DFT results

| crystal | space group | system | functional | remark | calculated band gap Eg [eV] | lab value |
|---|---|---|---|---|---|---|
| Na2O3Ti | #15 | - | DD-RSH-CAM | - | 7.80 | - |
| Ag2Sr | #12 | - | DFT-HSE06 | - | 0.00 | - |
| C2Nb4SSeTe2 | #8 | - | HSE06+D3(BJ) | - | 0.00 | - |
| Cu2LaSb2Zr | #164 | on the lattice of LaZrPd2Sb2 | DFT-r2SCAN | - | 0.00 | - |
| CoGaPdTi | #119 | at 4 GPa | DFT-r2SCAN | - | 0.00 | - |
| BaBrS | #71 | - | HSE03 | - | 3.19 | - |
| Al3Ta2 | #43 | - | HISS+SOC | - | 0.00 | - |
| NO3Tl | #160 | - | optB86b-vdW | doubtful: it relaxed to a cell whose proportions differ from the given one's by over 8% | 2.83 | - |
| Zn2GeSiP4 | I-42m | on the lattice of Zn2GeSiAs4 | optB88-vdW | doubtful: the gap is so narrow that the bands may be crossed or inverted | 0.07 | - |
| hexagonal CrSi2 | - | at 10 GPa | GW (G₀W₀@r²SCAN) | - | 0.56 | CrSi2 (C40 hexagonal, P6222) at ambient pressure: band gap = 0.35 eV (indirect) |
| BMn2 | #140 | - | LAK | - | 0.00 | BMn2 (phase not stated): band gap = 0 eV (a metal, no gap) |
| VMoNbS6 | Cm | -1% biaxial strain in the (001) plane | HSE06+D3(BJ) | - | 0.00 | - |
| Ga2PSb | Pmc21 | - | DFT-r2SCAN | - | 0.52 | - |
| InTaO4 | I41/a | - | DFT (LDA) | - | 2.41 | - |
| monoclinic C2Sr | - | - | GW (G₀W₀@r²SCAN) | - | 4.31 | - |
| Mg2CdN2 | C2/m | on the lattice of Mg2ZnN2 | r²SCAN+rVV10 | - | 1.16 | - |